{"compound": "K₆EuBr₈", "space_group": "Fm3̄m", "method": "r2SCAN+rVV10", "average net Bader charge per K atom [e]": 0.84, "average net Bader charge per Eu atom [e]": 1.52, "average net Bader charge per Br atom [e]": -0.82}